Calculated properties

Ti-Nb-Pt compound TiNb2Pt [P4_2/mmc], Pt-site Pd (Pd_{Pt}), 1/8 substitution by r²SCAN+SOC => N(E) within ~0.4 eV of EF 0.819 states/eV per atom
La2YNi2B2N3 [I4/mmm], N-site S (S_{N}) (next to 1 B), 1/15 substitution by DFT (r2SCAN) => N(E) within ~0.4 eV of EF 0.389 states/eV per atom
LaPtCu4 [F-43m] by DFT (PBEsol) => N(E) within ~0.4 eV of EF 0.449 states/eV per atom
PuOBr [P4/nmm], (100) facet, 6.1 Å slab by DFT (r2SCAN) (remark: doubtful: it includes the strain energy of another functional's geometry) => specific surface energy 0.89 J m-2
Hf2MnIr [P4/mmm] by HISS => N(E) within ~0.4 eV of EF 0.153 states/eV per atom
Sc-Hf-Ru compound Sc2HfRu3 [P4/mmm], (101) facet, 6.0 Å slab by HSE12 => N(E) within ~0.2 eV of EF 0.196 states/eV per atom
Ca6Ag5PdAl9 [P-1], middle pair by DFT (r2SCAN) => minimum Pd–Pd separation 4.393 Å
Ba2Au5Ag5 [Pmmm] by MACE-MPA-0 (machine-learned potential) => compression modulus 63 GPa
Y2CuSe [Cmcm] by vdW-DF3-opt1 => N(E) within ~0.2 eV of EF 0.646 states/eV per atom
Hf4NiPtSi6 [Fmm2] by DFT (PBEsol) => N(E) within ~0.4 eV of EF 0.298 states/eV per atom, ΔH_mix relative to Hf2NiSi3 (Fmmm) and Hf2PtSi3 (Fmmm) 2.044 meV per atom
layered perovskite Sr2RuO4 [I4/mmm], (001) surface, 19.0 Å film by DFT (r2SCAN) => specific surface energy 0.80 J m-2
Ta-Mo compound Ta5Mo4 [I4/mmm], (110) facet, 13.6 Å slab by r²SCAN+SOC => electron work function 4.77 eV
cesium magnesium manganese fluoride (Cs2MgMnF6) [P4/mmm] by DFT (PBEsol) => elastic-constant Debye temperature TD 357.9 K
cerium manganese silicide (CeMnSi) [P4/nmm], neutral H interstitial (H_{i}), 24-atom host supercell by DFT (PBEsol) => N(E) within ~0.4 eV of EF 1.859 states/eV per atom, degree of spin polarisation around EF -4.64 %, total spin moment ms of the cell 1.47 μ_B, highest spin magnetic moment among all atomic sites 0.693 μ_B
Ba4P2S [I41/amd], neutral F interstitial, 28-atom cell, from the pure elements by AM05 (remark: doubtful: it includes the strain energy of another functional's geometry) => defect formation energy -3.69 eV
Hf-Rh-In compound Hf3Rh4In [C2/m] by DFT (PBEsol) => N(E) within ~0.4 eV of EF 0.698 states/eV per atom